Computed values

With r²SCAN+rVV10, we obtain for Cs4CaGe3Br12 in Im-3m a heat of formation of -1.47 eV atom⁻¹. With r²SCAN+rVV10, we obtain for Fr₈Sb₂Te in Immm, #71 a heat of formation of -0.68 eV atom⁻¹. With DFT (r2SCAN), we obtain for (NH₄)₂NaRh(NO₂)₆ in Fm3̄, #202 a heat of formation of -0.54 eV atom⁻¹. With DFT (r2SCAN), we obtain for K₆LiFe₂₄S₂₆Cl in Pmm2, #25 a heat of formation of -0.81 eV atom⁻¹. Calculations on Ba₂Cu₃O₄F₂ in I4/mmm, #139 with r²SCAN+U yield a heat of formation of -2.11 eV atom⁻¹. Calculations on SrPdZn₂ in R3m, #160 with DFT (r2SCAN) yield a heat of formation of -0.48 eV atom⁻¹. With DFT (r2SCAN), we obtain for ThVO₄Br in C2/m, #12 a heat of formation of -3.03 eV atom⁻¹. Calculations on La₁₁Au₄Al₉ in Cmmm, #65 with DFT (r2SCAN) yield a heat of formation of -0.56 eV atom⁻¹. With DFT (r2SCAN), we obtain for MoRh₂Pt in Ama2, #40 a heat of formation of -0.26 eV atom⁻¹. Calculations on KCoIrS3 in P21/m with DFT (r2SCAN) yield a heat of formation of -0.74 eV atom⁻¹. Calculations on Ta3NbMo8 in Immm with DFT (r2SCAN) yield a heat of formation of -0.16 eV atom⁻¹. Calculations on Co₃Ni₄Pt₂ in C2/m, #12 with DFT (r2SCAN) yield a heat of formation of -0.06 eV atom⁻¹.